Relaxed structures from a DFT study of the Ti adatom on Si-terminated C54 TiSi2(011)

They can include metastable forms and reference structures, such as a clean host or a free molecule. Learned potentials proposed many of the starting structures, and made any amorphous part.

A slab (Si98Ti42), relaxed in r2SCAN with the first 56 atoms held:
140
Lattice="14.3359 -5.9228 0 4.7786 11.8455 0 0 0 24" pbc="T T F"
Si 14.336 -5.202 6.5
Si 5.973 -2.241 6.5
Si 10.752 -2.241 6.5
Si 15.531 -2.241 6.5
Si 4.779 0.721 6.5
Si 9.557 0.721 6.5
Si 14.336 0.721 6.5
Si 5.973 3.682 6.5
Si 10.752 3.682 6.5
Si 15.531 3.682 6.5
Si 4.779 6.643 6.5
Si 9.557 6.643 6.5
Si 14.336 6.643 6.5
Si 5.973 9.605 6.5
Ti 8.363 -3.17 7.462
Ti 13.141 -3.169 7.462
Ti 2.389 -0.208 7.462
Ti 7.168 -0.208 7.462
Ti 11.947 -0.208 7.462
Ti 3.584 2.753 7.462
Ti 8.363 2.753 7.462
Ti 13.141 2.753 7.462
Ti 2.389 5.715 7.462
Ti 7.168 5.715 7.462
Ti 11.947 5.715 7.462
Ti 16.725 5.715 7.462
Ti 3.584 8.676 7.462
Ti 8.363 8.676 7.462
Si 10.752 -4.098 8.424
Si 4.779 -1.137 8.424
Si 9.557 -1.137 8.424
Si 14.336 -1.137 8.424
Si 1.195 1.825 8.424
Si 5.973 1.825 8.424
Si 10.752 1.825 8.424
Si 15.531 1.825 8.424
Si 4.779 4.786 8.424
Si 9.557 4.786 8.424
Si 14.336 4.786 8.424
Si 5.973 7.748 8.424
Si 10.752 7.748 8.424
Si 4.779 10.709 8.424
Si 13.141 -5.098 9.46
Si 7.168 -2.137 9.46
Si 11.947 -2.137 9.46
Si 3.584 0.824 9.46
Si 8.363 0.825 9.46
Si 13.141 0.825 9.46
Si 2.389 3.786 9.46
Si 7.168 3.786 9.46
Si 11.947 3.786 9.46
Si 16.725 3.786 9.46
Si 3.584 6.747 9.46
Si 8.363 6.747 9.46
Si 13.141 6.747 9.46
Si 7.168 9.709 9.46
Ti 9.559 -3.069 10.441
Ti 14.337 -3.069 10.441
Ti 1.191 -0.109 10.434
Ti 5.969 -0.109 10.434
Ti 10.748 -0.109 10.434
Ti 15.527 -0.109 10.434
Ti 4.78 2.854 10.441
Ti 9.559 2.854 10.441
Ti 14.337 2.854 10.441
Ti 5.969 5.814 10.434
Ti 10.748 5.814 10.434
Ti 15.527 5.814 10.434
Ti 4.78 8.777 10.441
Ti 9.559 8.777 10.441
Si 11.951 -4.021 11.387
Si 3.583 -1.035 11.389
Si 8.361 -1.035 11.389
Si 13.14 -1.035 11.389
Si 2.394 1.902 11.387
Si 7.173 1.902 11.387
Si 11.951 1.902 11.387
Si 16.73 1.902 11.387
Si 3.583 4.888 11.389
Si 8.361 4.888 11.389
Si 13.14 4.888 11.389
Si 17.919 4.888 11.389
Si 7.173 7.825 11.387
Si 11.951 7.824 11.387
Si 14.357 -5.001 12.466
Si 5.978 -2.056 12.488
Si 10.756 -2.056 12.488
Si 15.535 -2.056 12.488
Si 4.8 0.922 12.466
Si 9.579 0.922 12.466
Si 14.357 0.922 12.466
Si 5.978 3.866 12.488
Si 10.756 3.866 12.488
Si 15.535 3.866 12.488
Si 4.8 6.845 12.466
Si 9.579 6.845 12.466
Si 14.357 6.845 12.466
Si 5.978 9.789 12.488
Ti 8.372 -2.926 13.327
Ti 13.151 -2.926 13.327
Ti 3.594 2.996 13.327
Ti 8.372 2.996 13.327
Ti 13.151 2.996 13.327
Ti 17.93 2.996 13.327
Ti 8.372 8.919 13.327
Ti 2.386 -0.033 13.406
Ti 7.165 -0.033 13.406
Ti 11.943 -0.033 13.406
Ti 2.386 5.89 13.406
Ti 7.165 5.89 13.406
Ti 11.943 5.89 13.406
Ti 16.722 5.89 13.406
Si 10.877 -3.824 14.271
Si 1.32 2.099 14.271
Si 6.099 2.099 14.271
Si 10.877 2.099 14.271
Si 15.656 2.099 14.271
Si 6.099 8.021 14.271
Si 10.877 8.021 14.271
Si 4.707 -0.874 14.386
Si 9.485 -0.874 14.386
Si 14.264 -0.874 14.386
Si 4.707 5.049 14.386
Si 9.485 5.049 14.386
Si 14.264 5.049 14.386
Si 4.707 10.972 14.386
Si 12.999 -4.652 15.285
Si 3.442 1.271 15.285
Si 8.22 1.271 15.285
Si 12.999 1.271 15.285
Si 3.442 7.194 15.285
Si 8.22 7.194 15.285
Si 12.999 7.194 15.285
Si 9.527 -2.837 15.9
Si 14.306 -2.837 15.9
Si 4.748 3.085 15.9
Si 9.527 3.085 15.9
Si 14.306 3.085 15.9
Si 4.748 9.008 15.9
Si 9.527 9.008 15.9

A slab (Si98Ti43), relaxed in r2SCAN with the first 56 atoms held:
141
Lattice="14.3359 -5.9228 0 4.7786 11.8455 0 0 0 24" pbc="T T F"
Si 14.336 -5.202 6.5
Si 5.973 -2.241 6.5
Si 10.752 -2.241 6.5
Si 15.531 -2.241 6.5
Si 4.779 0.721 6.5
Si 9.557 0.721 6.5
Si 14.336 0.721 6.5
Si 5.973 3.682 6.5
Si 10.752 3.682 6.5
Si 15.531 3.682 6.5
Si 4.779 6.643 6.5
Si 9.557 6.643 6.5
Si 14.336 6.643 6.5
Si 5.973 9.605 6.5
Ti 8.363 -3.17 7.462
Ti 13.141 -3.169 7.462
Ti 2.389 -0.208 7.462
Ti 7.168 -0.208 7.462
Ti 11.947 -0.208 7.462
Ti 3.584 2.753 7.462
Ti 8.363 2.753 7.462
Ti 13.141 2.753 7.462
Ti 2.389 5.715 7.462
Ti 7.168 5.715 7.462
Ti 11.947 5.715 7.462
Ti 16.725 5.715 7.462
Ti 3.584 8.676 7.462
Ti 8.363 8.676 7.462
Si 10.752 -4.098 8.424
Si 4.779 -1.137 8.424
Si 9.557 -1.137 8.424
Si 14.336 -1.137 8.424
Si 1.195 1.825 8.424
Si 5.973 1.825 8.424
Si 10.752 1.825 8.424
Si 15.531 1.825 8.424
Si 4.779 4.786 8.424
Si 9.557 4.786 8.424
Si 14.336 4.786 8.424
Si 5.973 7.748 8.424
Si 10.752 7.748 8.424
Si 4.779 10.709 8.424
Si 13.141 -5.098 9.46
Si 7.168 -2.137 9.46
Si 11.947 -2.137 9.46
Si 3.584 0.824 9.46
Si 8.363 0.825 9.46
Si 13.141 0.825 9.46
Si 2.389 3.786 9.46
Si 7.168 3.786 9.46
Si 11.947 3.786 9.46
Si 16.725 3.786 9.46
Si 3.584 6.747 9.46
Si 8.363 6.747 9.46
Si 13.141 6.747 9.46
Si 7.168 9.709 9.46
Ti 9.56 -3.076 10.436
Ti 14.326 -3.078 10.421
Ti 1.198 -0.109 10.433
Ti 5.965 -0.104 10.445
Ti 10.748 -0.109 10.398
Ti 15.524 -0.087 10.433
Ti 9.554 2.856 10.423
Ti 5.971 5.808 10.442
Ti 10.755 5.826 10.423
Ti 15.534 5.819 10.435
Ti 4.787 2.85 10.45
Ti 14.341 2.834 10.489
Ti 4.785 8.774 10.451
Ti 9.56 8.774 10.454
Si 11.949 -4.025 11.392
Si 8.331 -1.079 11.378
Si 3.585 -1.022 11.397
Si 13.11 -0.994 11.356
Si 2.394 1.9 11.428
Si 7.171 1.916 11.383
Si 11.968 1.875 11.399
Si 16.723 1.913 11.407
Si 3.609 4.886 11.397
Si 8.349 4.89 11.382
Si 13.155 4.897 11.391
Si 17.921 4.881 11.429
Si 7.181 7.814 11.397
Si 11.962 7.824 11.397
Si 15.58 -1.999 12.264
Si 14.36 -4.97 12.423
Si 10.755 -2.035 12.428
Si 9.473 0.84 12.356
Si 10.754 3.994 12.38
Si 5.983 -2.058 12.494
Si 14.317 0.805 12.544
Si 4.806 0.957 12.496
Si 5.975 3.84 12.537
Si 15.532 3.905 12.528
Si 4.82 6.833 12.481
Si 9.592 6.833 12.49
Si 14.378 6.86 12.472
Si 5.983 9.785 12.516
Ti 13.221 -2.841 13.225
Ti 8.39 -2.911 13.334
Ti 8.422 2.982 13.327
Ti 17.922 2.975 13.346
Ti 8.377 8.913 13.342
Ti 2.39 -0.011 13.408
Ti 7.173 -0.031 13.401
Ti 3.522 3.011 13.406
Ti 13.135 2.974 13.365
Ti 2.424 5.907 13.411
Ti 7.2 5.866 13.43
Ti 11.975 5.908 13.403
Ti 11.925 -0.065 13.502
Ti 16.763 5.957 13.47
Si 10.748 2.137 13.822
Si 10.92 -3.761 14.262
Si 15.692 2.177 14.268
Si 6.113 7.987 14.29
Si 10.906 8.021 14.279
Si 4.721 10.952 14.315
Si 4.72 -0.897 14.415
Si 9.493 -0.854 14.425
Si 6.172 2.113 14.369
Si 4.742 5.019 14.413
Si 9.575 5.017 14.43
Si 14.309 5.06 14.43
Si 15.432 -1.857 14.636
Si 1.015 1.728 14.584
Ti 14.191 0.314 15.168
Si 3.622 1.19 15.239
Si 8.318 1.202 15.31
Si 3.471 7.198 15.32
Si 8.258 7.176 15.295
Si 13.042 7.183 15.283
Si 13.108 -4.34 15.449
Si 13.042 -1.875 15.555
Si 12.128 1.825 15.621
Si 9.546 -2.833 15.905
Si 9.797 2.953 15.909
Si 14.154 3.074 15.864
Si 4.793 9.021 15.919
Si 9.555 8.994 15.918
Si 4.78 3.061 15.983

A slab (Si98Ti43), relaxed in r2SCAN with the first 56 atoms held:
141
Lattice="14.3359 -5.9228 0 4.7786 11.8455 0 0 0 24" pbc="T T F"
Si 14.336 -5.202 6.5
Si 5.973 -2.241 6.5
Si 10.752 -2.241 6.5
Si 15.531 -2.241 6.5
Si 4.779 0.721 6.5
Si 9.557 0.721 6.5
Si 14.336 0.721 6.5
Si 5.973 3.682 6.5
Si 10.752 3.682 6.5
Si 15.531 3.682 6.5
Si 4.779 6.643 6.5
Si 9.557 6.643 6.5
Si 14.336 6.643 6.5
Si 5.973 9.605 6.5
Ti 8.363 -3.17 7.462
Ti 13.141 -3.169 7.462
Ti 2.389 -0.208 7.462
Ti 7.168 -0.208 7.462
Ti 11.947 -0.208 7.462
Ti 3.584 2.753 7.462
Ti 8.363 2.753 7.462
Ti 13.141 2.753 7.462
Ti 2.389 5.715 7.462
Ti 7.168 5.715 7.462
Ti 11.947 5.715 7.462
Ti 16.725 5.715 7.462
Ti 3.584 8.676 7.462
Ti 8.363 8.676 7.462
Si 10.752 -4.098 8.424
Si 4.779 -1.137 8.424
Si 9.557 -1.137 8.424
Si 14.336 -1.137 8.424
Si 1.195 1.825 8.424
Si 5.973 1.825 8.424
Si 10.752 1.825 8.424
Si 15.531 1.825 8.424
Si 4.779 4.786 8.424
Si 9.557 4.786 8.424
Si 14.336 4.786 8.424
Si 5.973 7.748 8.424
Si 10.752 7.748 8.424
Si 4.779 10.709 8.424
Si 13.141 -5.098 9.46
Si 7.168 -2.137 9.46
Si 11.947 -2.137 9.46
Si 3.584 0.824 9.46
Si 8.363 0.825 9.46
Si 13.141 0.825 9.46
Si 2.389 3.786 9.46
Si 7.168 3.786 9.46
Si 11.947 3.786 9.46
Si 16.725 3.786 9.46
Si 3.584 6.747 9.46
Si 8.363 6.747 9.46
Si 13.141 6.747 9.46
Si 7.168 9.709 9.46
Ti 9.546 -3.063 10.433
Ti 1.194 -0.113 10.448
Ti 5.953 -0.101 10.448
Ti 10.751 -0.111 10.45
Ti 15.523 -0.104 10.405
Ti 9.566 2.849 10.444
Ti 4.78 2.853 10.432
Ti 14.343 2.862 10.445
Ti 5.982 5.809 10.409
Ti 10.757 5.812 10.429
Ti 15.529 5.808 10.433
Ti 4.789 8.775 10.447
Ti 9.556 8.799 10.445
Ti 14.332 -3.083 10.462
Si 11.928 -4.023 11.395
Si 13.127 -1.054 11.383
Si 3.563 -1.007 11.433
Si 8.35 -1.025 11.41
Si 2.395 1.923 11.413
Si 7.16 1.912 11.396
Si 11.969 1.904 11.401
Si 16.721 1.891 11.38
Si 17.899 4.848 11.428
Si 3.583 4.881 11.357
Si 8.383 4.884 11.368
Si 13.13 4.879 11.395
Si 7.19 7.816 11.378
Si 11.946 7.83 11.383
Si 14.271 -4.995 12.34
Si 15.505 -2.041 12.43
Si 14.309 0.882 12.441
Si 4.813 6.808 12.393
Si 14.321 6.832 12.44
Si 10.729 -2.074 12.506
Si 5.981 -2.039 12.501
Si 9.567 0.94 12.466
Si 4.774 0.95 12.499
Si 5.978 3.894 12.457
Si 10.774 3.869 12.501
Si 15.555 3.879 12.52
Si 9.592 6.838 12.461
Si 6.005 9.796 12.47
Ti 8.361 -2.935 13.325
Ti 8.365 3.016 13.319
Ti 8.376 8.907 13.331
Ti 13.124 -2.96 13.372
Ti 7.14 0.02 13.425
Ti 11.914 -0.048 13.38
Ti 13.177 2.998 13.372
Ti 3.585 3.068 13.379
Ti 2.414 5.87 13.366
Ti 7.222 5.88 13.37
Ti 11.963 5.888 13.429
Ti 16.754 5.906 13.425
Ti 3.591 8.793 13.362
Ti 2.316 0.059 13.476
Si 10.764 -3.857 14.228
Si 15.598 1.997 14.175
Si 6.142 7.969 14.225
Si 10.887 2.073 14.288
Si 6.052 2.242 14.266
Si 10.872 8.017 14.26
Si 4.662 -0.874 14.396
Si 9.465 -0.86 14.357
Si 14.289 -0.912 14.405
Si 9.514 5.047 14.394
Si 14.356 5.083 14.43
Si 4.778 5.249 14.408
Si 4.825 10.623 14.431
Si 1.383 2.393 14.463
Si 13.985 -4.958 14.814
Si 13.098 1.115 15.228
Si 3.593 1.189 15.332
Si 8.134 1.336 15.306
Si 8.225 7.171 15.293
Si 12.989 7.215 15.319
Si 2.454 4.242 15.519
Si 3.371 7.088 15.506
Si 9.516 -2.815 15.9
Si 14.358 2.935 15.913
Si 9.536 3.088 15.889
Si 9.522 8.996 15.898
Si 4.699 3.155 16.03
Si 4.895 8.819 15.987
Ti 15.476 0.372 16.224

A slab (Si98Ti43), relaxed in r2SCAN with the first 56 atoms held:
141
Lattice="14.3359 -5.9228 0 4.7786 11.8455 0 0 0 24" pbc="T T F"
Si 14.336 -5.202 6.5
Si 5.973 -2.241 6.5
Si 10.752 -2.241 6.5
Si 15.531 -2.241 6.5
Si 4.779 0.721 6.5
Si 9.557 0.721 6.5
Si 14.336 0.721 6.5
Si 5.973 3.682 6.5
Si 10.752 3.682 6.5
Si 15.531 3.682 6.5
Si 4.779 6.643 6.5
Si 9.557 6.643 6.5
Si 14.336 6.643 6.5
Si 5.973 9.605 6.5
Ti 8.363 -3.17 7.462
Ti 13.141 -3.169 7.462
Ti 2.389 -0.208 7.462
Ti 7.168 -0.208 7.462
Ti 11.947 -0.208 7.462
Ti 3.584 2.753 7.462
Ti 8.363 2.753 7.462
Ti 13.141 2.753 7.462
Ti 2.389 5.715 7.462
Ti 7.168 5.715 7.462
Ti 11.947 5.715 7.462
Ti 16.725 5.715 7.462
Ti 3.584 8.676 7.462
Ti 8.363 8.676 7.462
Si 10.752 -4.098 8.424
Si 4.779 -1.137 8.424
Si 9.557 -1.137 8.424
Si 14.336 -1.137 8.424
Si 1.195 1.825 8.424
Si 5.973 1.825 8.424
Si 10.752 1.825 8.424
Si 15.531 1.825 8.424
Si 4.779 4.786 8.424
Si 9.557 4.786 8.424
Si 14.336 4.786 8.424
Si 5.973 7.748 8.424
Si 10.752 7.748 8.424
Si 4.779 10.709 8.424
Si 13.141 -5.098 9.46
Si 7.168 -2.137 9.46
Si 11.947 -2.137 9.46
Si 3.584 0.824 9.46
Si 8.363 0.825 9.46
Si 13.141 0.825 9.46
Si 2.389 3.786 9.46
Si 7.168 3.786 9.46
Si 11.947 3.786 9.46
Si 16.725 3.786 9.46
Si 3.584 6.747 9.46
Si 8.363 6.747 9.46
Si 13.141 6.747 9.46
Si 7.168 9.709 9.46
Ti 14.331 -3.077 10.432
Ti 1.186 -0.113 10.447
Ti 5.966 -0.111 10.436
Ti 10.747 -0.108 10.437
Ti 15.526 -0.108 10.432
Ti 4.785 2.837 10.437
Ti 9.56 2.854 10.441
Ti 14.335 2.87 10.429
Ti 5.976 5.813 10.421
Ti 10.749 5.817 10.43
Ti 15.527 5.82 10.438
Ti 4.778 8.775 10.441
Ti 9.56 8.778 10.444
Ti 9.56 -3.065 10.451
Si 11.958 -4.021 11.403
Si 3.583 -1.042 11.4
Si 8.354 -1.026 11.406
Si 13.126 -1.04 11.383
Si 2.39 1.895 11.391
Si 7.173 1.9 11.393
Si 11.944 1.91 11.389
Si 16.716 1.941 11.365
Si 3.601 4.861 11.358
Si 8.366 4.889 11.38
Si 13.142 4.902 11.386
Si 17.908 4.869 11.424
Si 7.17 7.823 11.382
Si 11.955 7.825 11.389
Si 15.539 -2.046 12.441
Si 14.311 0.934 12.446
Si 4.801 6.837 12.425
Si 14.343 -5.011 12.486
Si 5.976 -2.056 12.501
Si 10.76 -2.053 12.508
Si 4.8 0.919 12.474
Si 9.573 0.926 12.469
Si 5.968 3.859 12.492
Si 10.752 3.879 12.485
Si 15.527 3.885 12.49
Si 9.582 6.841 12.464
Si 14.37 6.856 12.481
Si 5.954 9.761 12.503
Ti 8.37 -2.923 13.332
Ti 13.181 -2.92 13.342
Ti 16.693 0.031 13.272
Ti 3.6 2.999 13.315
Ti 8.368 3.002 13.329
Ti 13.137 3.022 13.331
Ti 8.357 8.895 13.332
Ti 2.361 -0.046 13.402
Ti 7.151 -0.012 13.441
Ti 11.957 -0.029 13.423
Ti 7.17 5.885 13.385
Ti 11.949 5.895 13.406
Ti 16.732 5.905 13.431
Ti 3.564 8.837 13.4
Si 15.57 2.131 14.22
Si 10.901 -3.806 14.303
Si 14.336 -0.854 14.328
Si 1.386 2.127 14.277
Si 10.865 2.109 14.258
Si 6.066 2.187 14.3
Si 4.698 5.143 14.314
Si 6.084 7.985 14.291
Si 10.877 8.011 14.277
Si 4.694 -0.917 14.375
Si 9.479 -0.866 14.385
Si 9.484 5.051 14.395
Si 14.273 5.064 14.406
Si 4.708 10.919 14.404
Si 3.498 1.165 15.249
Si 13.089 -4.664 15.314
Si 8.185 1.297 15.311
Si 12.967 1.306 15.3
Si 8.208 7.17 15.291
Si 13.012 7.198 15.286
Ti 2.488 4.41 15.502
Si 3.188 7.046 15.48
Si 9.521 -2.824 15.909
Si 14.351 -2.775 15.902
Si 9.53 3.093 15.904
Si 14.294 3.098 15.924
Si 4.665 8.895 15.898
Si 9.517 8.984 15.907
Si 4.656 3.043 15.971

A slab (Si98Ti43), relaxed in r2SCAN with the first 56 atoms held:
141
Lattice="14.3359 -5.9228 0 4.7786 11.8455 0 0 0 24" pbc="T T F"
Si 14.336 -5.202 6.5
Si 5.973 -2.241 6.5
Si 10.752 -2.241 6.5
Si 15.531 -2.241 6.5
Si 4.779 0.721 6.5
Si 9.557 0.721 6.5
Si 14.336 0.721 6.5
Si 5.973 3.682 6.5
Si 10.752 3.682 6.5
Si 15.531 3.682 6.5
Si 4.779 6.643 6.5
Si 9.557 6.643 6.5
Si 14.336 6.643 6.5
Si 5.973 9.605 6.5
Ti 8.363 -3.17 7.462
Ti 13.141 -3.169 7.462
Ti 2.389 -0.208 7.462
Ti 7.168 -0.208 7.462
Ti 11.947 -0.208 7.462
Ti 3.584 2.753 7.462
Ti 8.363 2.753 7.462
Ti 13.141 2.753 7.462
Ti 2.389 5.715 7.462
Ti 7.168 5.715 7.462
Ti 11.947 5.715 7.462
Ti 16.725 5.715 7.462
Ti 3.584 8.676 7.462
Ti 8.363 8.676 7.462
Si 10.752 -4.098 8.424
Si 4.779 -1.137 8.424
Si 9.557 -1.137 8.424
Si 14.336 -1.137 8.424
Si 1.195 1.825 8.424
Si 5.973 1.825 8.424
Si 10.752 1.825 8.424
Si 15.531 1.825 8.424
Si 4.779 4.786 8.424
Si 9.557 4.786 8.424
Si 14.336 4.786 8.424
Si 5.973 7.748 8.424
Si 10.752 7.748 8.424
Si 4.779 10.709 8.424
Si 13.141 -5.098 9.46
Si 7.168 -2.137 9.46
Si 11.947 -2.137 9.46
Si 3.584 0.824 9.46
Si 8.363 0.825 9.46
Si 13.141 0.825 9.46
Si 2.389 3.786 9.46
Si 7.168 3.786 9.46
Si 11.947 3.786 9.46
Si 16.725 3.786 9.46
Si 3.584 6.747 9.46
Si 8.363 6.747 9.46
Si 13.141 6.747 9.46
Si 7.168 9.709 9.46
Ti 9.56 -3.059 10.446
Ti 14.325 -3.056 10.412
Ti 1.188 -0.122 10.408
Ti 5.987 -0.109 10.41
Ti 10.748 -0.108 10.434
Ti 15.531 -0.108 10.433
Ti 14.337 2.854 10.449
Ti 10.741 5.825 10.447
Ti 15.524 5.818 10.441
Ti 9.562 8.767 10.421
Ti 4.778 2.846 10.455
Ti 9.567 2.861 10.451
Ti 5.967 5.812 10.451
Ti 4.786 8.76 10.455
Si 2.353 1.912 11.35
Si 11.945 -4.008 11.386
Si 3.571 -1.09 11.398
Si 8.362 -1.013 11.397
Si 13.136 -1.031 11.392
Si 7.175 1.912 11.401
Si 11.958 1.901 11.392
Si 16.734 1.897 11.402
Si 3.579 4.873 11.407
Si 8.359 4.885 11.405
Si 13.132 4.904 11.408
Si 17.9 4.857 11.388
Si 7.2 7.822 11.434
Si 11.943 7.842 11.407
Si 4.69 0.883 12.246
Si 14.277 -5.027 12.366
Si 6.037 -2.014 12.369
Si 15.527 -2.003 12.436
Si 10.776 -2.046 12.492
Si 9.59 0.913 12.471
Si 14.37 0.908 12.484
Si 5.95 3.787 12.531
Si 10.794 3.896 12.502
Si 15.529 3.872 12.496
Si 4.806 6.809 12.517
Si 9.566 6.877 12.507
Si 14.359 6.871 12.475
Si 5.98 9.782 12.465
Ti 8.384 -2.898 13.328
Ti 13.169 -2.932 13.343
Ti 2.335 -0.018 13.338
Ti 8.407 2.977 13.341
Ti 13.167 2.989 13.327
Ti 3.604 8.914 13.34
Ti 11.977 -0.035 13.426
Ti 7.161 0.058 13.428
Ti 3.548 2.88 13.356
Ti 7.141 5.836 13.431
Ti 2.393 5.897 13.424
Ti 16.717 5.901 13.405
Ti 11.932 5.975 13.444
Ti 8.396 9.009 13.422
Si 1.194 2.098 14.005
Si 10.904 2.098 14.246
Si 10.885 -3.805 14.297
Si 15.655 2.119 14.27
Si 14.252 5.062 14.347
Si 6.118 8.008 14.285
Si 10.818 8.245 14.252
Si 9.47 -0.857 14.415
Si 14.331 -0.91 14.431
Si 4.685 4.959 14.385
Si 9.505 5.057 14.396
Si 4.708 11.005 14.376
Si 4.708 0.687 14.617
Si 6.429 2.408 14.725
Si 13.002 -4.688 15.312
Si 13.008 1.285 15.309
Si 8.186 7.074 15.302
Si 3.399 7.218 15.32
Si 8.444 1.221 15.354
Si 12.845 7.319 15.352
Si 3.349 -1.106 15.47
Si 14.501 -2.994 15.92
Si 9.52 -2.807 15.908
Ti 2.521 1.273 15.907
Si 4.463 2.93 15.868
Si 9.678 3.111 15.943
Si 14.304 3.118 15.896
Si 4.741 9.019 15.893
Si 9.449 8.847 16.096

A slab (Si98Ti43), relaxed in r2SCAN with the first 56 atoms held:
141
Lattice="14.3359 -5.9228 0 4.7786 11.8455 0 0 0 24" pbc="T T F"
Si 14.336 -5.202 6.5
Si 5.973 -2.241 6.5
Si 10.752 -2.241 6.5
Si 15.531 -2.241 6.5
Si 4.779 0.721 6.5
Si 9.557 0.721 6.5
Si 14.336 0.721 6.5
Si 5.973 3.682 6.5
Si 10.752 3.682 6.5
Si 15.531 3.682 6.5
Si 4.779 6.643 6.5
Si 9.557 6.643 6.5
Si 14.336 6.643 6.5
Si 5.973 9.605 6.5
Ti 8.363 -3.17 7.462
Ti 13.141 -3.169 7.462
Ti 2.389 -0.208 7.462
Ti 7.168 -0.208 7.462
Ti 11.947 -0.208 7.462
Ti 3.584 2.753 7.462
Ti 8.363 2.753 7.462
Ti 13.141 2.753 7.462
Ti 2.389 5.715 7.462
Ti 7.168 5.715 7.462
Ti 11.947 5.715 7.462
Ti 16.725 5.715 7.462
Ti 3.584 8.676 7.462
Ti 8.363 8.676 7.462
Si 10.752 -4.098 8.424
Si 4.779 -1.137 8.424
Si 9.557 -1.137 8.424
Si 14.336 -1.137 8.424
Si 1.195 1.825 8.424
Si 5.973 1.825 8.424
Si 10.752 1.825 8.424
Si 15.531 1.825 8.424
Si 4.779 4.786 8.424
Si 9.557 4.786 8.424
Si 14.336 4.786 8.424
Si 5.973 7.748 8.424
Si 10.752 7.748 8.424
Si 4.779 10.709 8.424
Si 13.141 -5.098 9.46
Si 7.168 -2.137 9.46
Si 11.947 -2.137 9.46
Si 3.584 0.824 9.46
Si 8.363 0.825 9.46
Si 13.141 0.825 9.46
Si 2.389 3.786 9.46
Si 7.168 3.786 9.46
Si 11.947 3.786 9.46
Si 16.725 3.786 9.46
Si 3.584 6.747 9.46
Si 8.363 6.747 9.46
Si 13.141 6.747 9.46
Si 7.168 9.709 9.46
Ti 14.331 -3.061 10.422
Ti 1.201 -0.114 10.423
Ti 10.742 -0.11 10.442
Ti 15.527 -0.089 10.421
Ti 4.765 2.847 10.447
Ti 9.56 2.848 10.448
Ti 14.342 2.848 10.444
Ti 5.97 5.834 10.407
Ti 10.751 5.801 10.437
Ti 15.53 5.814 10.434
Ti 4.79 8.787 10.441
Ti 9.564 8.777 10.448
Ti 9.563 -3.073 10.45
Ti 5.957 -0.111 10.465
Si 11.95 -4.012 11.382
Si 3.564 -1.043 11.435
Si 8.358 -1.041 11.413
Si 13.121 -1.028 11.385
Si 2.397 1.911 11.388
Si 7.144 1.918 11.404
Si 11.948 1.897 11.402
Si 16.732 1.918 11.389
Si 17.892 4.849 11.379
Si 3.578 4.909 11.379
Si 8.37 4.885 11.382
Si 13.153 4.884 11.392
Si 7.175 7.824 11.374
Si 11.968 7.795 11.389
Si 14.258 -5.072 12.36
Si 15.521 -1.92 12.386
Si 5.949 3.965 12.368
Si 4.796 6.882 12.425
Si 6.02 -2.074 12.466
Si 10.753 -2.06 12.517
Si 4.743 0.905 12.527
Si 9.573 0.904 12.48
Si 14.355 0.923 12.477
Si 10.753 3.852 12.504
Si 15.529 3.87 12.491
Si 9.598 6.818 12.47
Si 14.385 6.84 12.484
Si 6.005 9.819 12.515
Ti 8.377 -2.957 13.33
Ti 13.2 -2.933 13.323
Ti 8.366 2.969 13.342
Ti 13.145 2.997 13.345
Ti 8.367 8.84 13.314
Ti 3.605 8.937 13.332
Ti 7.163 0.008 13.437
Ti 11.962 -0.045 13.435
Ti 3.571 3.021 13.376
Ti 2.401 5.928 13.395
Ti 7.17 5.888 13.382
Ti 11.957 5.866 13.409
Ti 16.737 5.88 13.41
Ti 2.438 0.01 13.514
Si 1.18 2.156 13.847
Si 6.08 2.413 14.11
Si 10.949 -3.814 14.327
Si 4.763 -1.077 14.273
Si 9.469 -0.887 14.345
Si 10.85 2.079 14.297
Si 15.66 2.12 14.271
Si 6.099 8.005 14.269
Si 10.895 7.981 14.298
Si 14.328 -0.88 14.424
Si 9.48 5.029 14.43
Si 14.275 5.042 14.406
Si 4.717 5.172 14.38
Si 4.736 10.992 14.421
Si 13.076 -4.698 15.308
Si 12.982 1.285 15.309
Si 8.22 7.121 15.296
Si 3.412 7.233 15.312
Si 13.044 7.162 15.281
Si 7.734 1.465 15.49
Ti 4.866 0.932 15.59
Si 2.53 1.892 15.665
Si 14.527 -2.926 15.903
Si 9.528 -2.844 15.905
Si 9.443 3.069 15.881
Si 14.312 3.086 15.915
Si 4.532 3.36 15.869
Si 9.52 8.916 15.946
Si 4.772 9.015 15.9
